underdense amorphous InGaZnO₄ of density 4.75 g/cm³, O atom (bonded to 1 In and 2 Zn; 3.28 Å from the defect) at interstitial H (charge +1; as a hydroxyl; nearest metals In at 2.6 Å, In at 2.6 Å, In at 3.0 Å, Ga at 3.0 Å and Zn at 3.3 Å) by DFT-r2SCAN (remark: such values missed their lab check; a learned potential made the glass) -> ¹⁷O C_Q 4.69 MHz, η (EFG) 0.83
SiCl₂OH* dissociation to SiClOH* and Cl* on Mo/Si-terminated t-MoSi₂(110) by rev-vdW-DF2 (remark: the saddle is mainly another motion than the bond's breaking) -> Si-Cl bond length in the transition state (breaking bond) 2.47 angstrom, magnitude of the imaginary frequency at the transition state in the rigid-slab approximation 28 cm^-1, Bader charge on the adsorbate in the transition state (net) -0.57 e, ZPE difference between transition state and initial state 0.00 eV
Hf-doped rutile TiO₂ (1 Hf replacing Ti in 8 formula units), coherent (110) epilayer on MoO₂ substrate, SG Cm by DFT (LDA) (remark: not checked against measurements; for one orientation of the dopants) -> strain energy referenced to the fully relaxed, stress-free cell 213.4 meV per formula unit, mean in-plane stress (positive for tension) -12.0 GPa, film in-plane strain set through the basal cell parameter (positive in tension) 4.96 %, in-plane misfit strain from the c lattice constant (tensile positive) -6.68 %
cubic gallium arsenide, V_As center, μ_tot(q = +1) = 0 μB, μ_tot(q = 0) = 1 μB by DD-r2SCAN (remark: one charge is never the lowest (negative U)) -> (+1/0) donor level above the valence band 0.87 eV, (+1/0) donor level below the conduction band 0.48 eV